DFT results

At the PBEsol level, the (100) surface of Y2Pd2Au [P4/mbm] (3.7 Å film) shows a computed band gap of 0.00 eV.